First-principles data

Calculations on aqueous-phase rupture of the Si–O linkage by H2O in titanium silicate modeled as the cluster SiF3-OTi(OH)3 (+3 explicit H2O, pure H2O, associative) with LC-ωPBE-D3(BJ)/SMD//B3LYP-D4 (remark: this method missed its lab check; the vibrations don't confirm a saddle; includes the metal's uptake of water; the metal may hold too few waters; forms with a further bridge, which can be much lower, were left out) yield a free energy at 25 °C of the third activated complex (cleavage of the Si-O bond) with the separated reactants taken as zero of 47.4 kJ/mol.
Calculations on aqueous In-As scission with H2SO4 as the etching species (In(OH)2(H2O)-AsH2 cluster for InAs) (microsolvated by 3 additional H2O, c(preassociated etchant) = 1 mol/L, entering ligand first adds to the metal center) with r2SCAN-D4/SMD//B3LYP-D4 (remark: this method missed its lab check; includes the metal's uptake of water; the metal may hold too few waters) yield a free energy at 25 °C of the third activated complex (cleavage of the In-As bond) with the separated reactants taken as zero of -25.9 kJ/mol and a relative Gibbs energy of the post-reaction complex (25 °C, separated reactants as zero) of -57.1 kJ/mol.
Calculations on Si–O bond cleavage in Si(OH)3-OAs(OH)2 (a cluster model of As-doped oxide) by H2F3⁻ in aqueous solution (explicit solvation by 3 further H2O, 1 mol dm⁻³ etchant, by an associative mechanism) with ωB97M-V/C-PCM//B3LYP-D4 (remark: this method missed its lab check; in ωB97M-V/SMD it lies below a neighboring minimum, so is no barrier from that side) yield a relative Gibbs energy of TS3 (Si-O scission and H transfer, 25 °C, separated reactants = 0) of 16.0 kJ/mol.
Calculations on H3PO4-mediated Si–O bond hydrolysis in Si(OSiH3)F2–OSiH3 (SiO2 cluster model) in water (explicit solvation by 3 further H2O, 1 mol dm⁻³ etchant, by an associative mechanism) with r2SCAN-D4/SMD//B3LYP-D4 (remark: this method missed its lab check) yield a free energy of the third activated complex (H transfer) relative to the sum of the individual reactant free energies at 25 °C of 34.2 kJ/mol and a Gibbs free energy of the third intermediate (adduct) relative to the separated reactants at 25 °C of 38.9 kJ/mol.
With PBE0-D3(BJ)/SMD//B3LYP-D4, we obtain for the aqueous oxidation of the Si-Si bond of SiF3-SiF3 (a cluster model of silicon) by peracetic acid (stepwise oxidative pathway, 1 M etchant, 3 added explicit waters) (remark: this method missed its lab check; in ωB97M-V/SMD it lies below a neighboring minimum, so is no barrier from that side) a free energy of the third activated complex (H transfer) relative to the sum of the individual reactant free energies at 25 °C of 0.5 kJ/mol.
Calculations on the wet-etch step in which aqueous HF2⁻ breaks the Si-O bond of the SiO2 cluster model Si(OH)2F-OSiH3 (explicit solvation by 2 further H2O, 1 mol dm⁻³ etchant, by an associative mechanism) with PBE0-D3(BJ)/SMD//B3LYP-D4 (remark: this method missed its lab check; no saddle was found, so a constrained structure stands in for it) yield a free energy at 25 °C of the third activated complex (cleavage of the Si-O bond) with the separated reactants taken as zero of 33.7 kJ/mol.